Calculated properties

With DFT (PBEsol), we obtain for a neutral Ni vacancy in Ni6Zn2C (space group Fm-3m) (36-atom cell) an average DOS within approximately ±0.4 eV of the Fermi level of 0.470 states/eV per atom. Calculations on the (010) face of orthorhombic Hg1 Se2 Tl2 (space group Pbam) (film thickness 5.7 Å) with r2SCAN meta-GGA yield a CBM depth below vacuum of 3.6 eV. With DFT-LDA, we obtain for the (001) face of cubic In1 Pd1 (space group P2₁3) (film thickness 10.4 Å) (remark: doubtful: it includes the strain energy of another functional's geometry) a surface energy γ of 1.1 J/m2. Calculations on Ga substituting for In (next to 1 In and 11 Pd) in Pd13In3 (space group Amm2) (1 in 6) with r2SCAN meta-GGA yield an average DOS within approximately ±0.4 eV of the Fermi level of 0.755 states/eV per atom. Calculations on the (010) surface of Pb4SSeTe2 (space group Cm) (8.8 Å film) with sX-LDA yield a computed bandgap energy of 1.2 eV. With MACE-MPA-0 (machine-learned potential), we obtain for orthorhombic Co3 Fe2 Ga4 Hf2 Ir4 Ni1 (space group Fmm2) a bulk modulus K of 204 GPa. With r2SCAN meta-GGA, we obtain for neutral antisite Sn on the Mg sublattice (Sn(Mg)) (next to 1 Ga, 10 Mg and 1 Sn) in hexagonal Ga1 Mg14 Sn1 (space group P-6m2) (32-atom supercell) a mean outward NN displacement Δr around the defect of 0.033 Å and a largest host-atom relaxation distance of 0.392 Å. Calculations on the (110) face of tetragonal Al1 In1 N4 Sc2 (space group P4/mmm) (film thickness 8.9 Å) with r2SCAN meta-GGA yield a CBM depth below vacuum of 3.2 eV. Calculations on a N dopant on an O site (N(O)) (site 4 of 4) in monoclinic Co3 H2 K2 O10 V2 (space group C2/m) (1 in every 20 substituted) with DFT (PBEsol) yield an average DOS within approximately ±0.4 eV of the Fermi level of 0.430 states/eV per atom, a spin polarization P close to the Fermi level of -66.63 %, a total spin moment ms of the cell of 18.89 μB and a largest single-site spin moment (m_max) of 2.570 μB. With r2SCAN meta-GGA, we obtain for cubic Ru1 V3 (space group Fm-3m) a length of lattice vector a of 5.945 Å. Calculations on a neutral Sn-on-Mg antisite in Mg2YSnN (space group P4/mmm) (30-atom cell) with DFT-LDA yield an average DOS within approximately ±0.4 eV of the Fermi level of 0.139 states/eV per atom. With r2SCAN meta-GGA, we obtain for N substituting for O (2-fold site) in NiV2O6 (space group Amm2) (4.17% N) a computed largest Eg near the Fermi energy of 0.574 eV and a computed ε(lowest unoccupied) − ε(highest occupied) of 0.172 eV. Calculations on a Fe dopant on a Rh site (Fe(Rh)) (10-fold site) in hexagonal Ga6 Rh4 Y1 (space group P-6m2) (1 in every 12 substituted) with HSE06 hybrid DFT (remark: doubtful: a missing or small moment may come from starting with too little spin, or none) yield an average DOS within approximately ±0.4 eV of the Fermi level of 0.308 states/eV per atom. Calculations on a neutral interstitial H atom (Hᵢ) in orthorhombic Cs2 Li1 O4 P1 (space group Cmc2₁) (32-atom supercell) with MS-B86bl yield a total spin moment ms of the cell of 1 μB. Calculations on a neutral Te monovacancy (V(Te)) in tetragonal In1 La5 Te4 (space group I4/m) (30-atom supercell) with r²SCAN+D4 yield an average DOS within approximately ±0.4 eV of the Fermi level of 0.556 states/eV per atom. Calculations on tetragonal Al2 Ga1 P2 Sb1 (space group I-4m2) with DD-r²SCANH yield a computed largest Eg near the Fermi energy of 1.779 eV and a computed ε(lowest unoccupied) − ε(highest occupied) of 1.779 eV.